Task: estimate the r2SCAN+rVV10 result for a ferroelectric Pca2_1 Hf0.5Zr0.5O2(001) film sandwiched between Mo(110) electrodes under short-circuit conditions (8 cation planes thick, ordered alloy, bcc Mo strained to fit the film, abrupt single-domain model, polarization counted from cubic fluorite, with W in place of the metal of the electrode's first plane at its top interface, polarized toward the top interface, at the interface that the polarization points toward) (remark: not checked against measurements).
Answer: 2D density of O(film)···W(electrode) close contacts 8.8 per nm², minimum O(film)–W(electrode) interatomic distance d_min 2.02 Å, average O–W contact length (O in the film, W in the electrode) 2.09 Å, 2D density of Zr(film)···W(electrode) close contacts 15.1 per nm², minimum Zr(film)–W(electrode) interatomic distance d_min 2.82 Å and average Zr–W contact length (Zr in the film, W in the electrode) 3.26 Å

Task: estimate the r2SCAN+rVV10 result for a ferroelectric Pca2_1 HfO2(001) film sandwiched between W(110) electrodes under short-circuit conditions (8 cation planes thick, bcc W strained to fit the film, abrupt single-domain model, polarization counted from cubic fluorite, with 1/2 N added for each outermost cation at its top interface, polarized toward the top interface, at the interface that the polarization points away from) (remark: not checked against measurements).
Answer: 2D density of O(film)···W(electrode) close contacts 19.1 per nm², minimum O(film)–W(electrode) interatomic distance d_min 2.06 Å, average O–W contact length (O in the film, W in the electrode) 2.18 Å, 2D density of Hf(film)···W(electrode) close contacts 29.3 per nm², minimum Hf(film)–W(electrode) interatomic distance d_min 2.92 Å and average Hf–W contact length (Hf in the film, W in the electrode) 3.45 Å

Q: What does r2SCAN+rVV10 give for a shorted capacitor of wurtzite ZnO (0001) between W(110) electrodes (8 cation planes thick, bcc W strained to fit the film, single domain, at the interface that the polarization points away from) (remark: not checked against measurements; an interface reacted)?
A: The 2D density of O(film)···W(electrode) close contacts is 24.4 per nm², the minimum O(film)–W(electrode) interatomic distance d_min is 1.99 Å, the average O–W contact length (O in the film, W in the electrode) is 2.10 Å, the 2D density of Zn(film)···W(electrode) close contacts is 28.8 per nm², the minimum Zn(film)–W(electrode) interatomic distance d_min is 2.70 Å and the average Zn–W contact length (Zn in the film, W in the electrode) is 2.97 Å.